PBEsol ΔSCF on r2SCAN+rVV10 geometries gives a surface Co atom (bonded to 9 Co, and to C and O of the adsorbate; level with the adsorbate-free surface's top heavy atom; one of 3 alike) beside the adsorbed product of the step CCTBA → CO* + C11H10Co2O5* (CCTBA dissociates at its Co-C bond) on Co(0001) (clean surface) (coverage 1.19 per nm²) (remark: its lab check passed, but had no case like this; its calibration, in a metal, may not carry over; the product may have lower forms; about the mean of a spin-split line) a Co 2p3/2 binding energy (referenced to the Fermi level, calibrated to one measured line) of 778.22 eV.